DFT results

formula, case, theory, remark, result
reaction Ru(PhEt)(chd)* + O* → Ru(PhEt)* + cyclo[CH(O)CH2CH2CHCHCH]* on Ru(0001) precovered with 7.5 O per nm², "1.59 nm² cell, PhEt: ethylbenzene, chd: 1,3-cyclohexadiene", r2SCAN+rVV10//rev-vdW-DF2, "the same calculation in rev-vdW-DF2 missed its lab check on clean surfaces' barriers; only an estimate, as no saddle converged", "ETS − EIS, with the reactants adsorbed separately as the initial state 2.39 eV"
step NH3* + O* → NH2* + OH* on Mo(110) with a preadsorbed O coverage of 10.7 nm⁻², A = 1.12 nm², RPBE//rev-vdW-DF2, "the layer has a lower arrangement that the search missed; the layer rearranges into a higher form than its reference, and a lower one may exist", "ETS − EIS, with the reactants adsorbed separately as the initial state 1.48 eV; Ea,rev (from separately adsorbed products) 0.98 eV; transition-state energy relative to that on the clean surface, both referenced to the gas phase 0.78 eV"
the reaction Rh(cod)(Cp)* + O* → Rh(cyclo[CCHCHCHCH])(cod)* + OH* on Rh(111) precovered with 5.1 O per nm², "1.57 nm² cell, cod: 1,5-cyclooctadiene", optB88-vdW//rev-vdW-DF2, "the same calculation in rev-vdW-DF2 missed its lab check on clean surfaces' barriers; the barrier may be too high, as the path starts above the reactants' lowest state; a lower path, on which other bonds change too, may exist", "ETS − EIS, with the reactants adsorbed separately as the initial state 1.17 eV"